Calculated properties

- MoWP2Cl2 (No. 156), neutral V_P center (next to 3 Mo), 24-atom cell, from the pure elements: PBE+D3(BJ) formation enthalpy 2.54 eV
- InB2P2As (No. 119), neutral B_P center, 30-atom cell, from the pure elements: DFT-PBE (remark: doubtful: it includes the strain energy of another functional's geometry) formation enthalpy 0.37 eV
- palladium ditelluride (No. 205), neutral V_Te center, 24-atom cell, Te-rich: rev-vdW-DF2 (remark: doubtful) formation enthalpy 1.74 eV
- TaMoS4 (P-6m2), neutral Mo-on-S antisite (next to 3 Mo), 24-atom cell, from the pure elements: rev-vdW-DF2 formation enthalpy 3.95 eV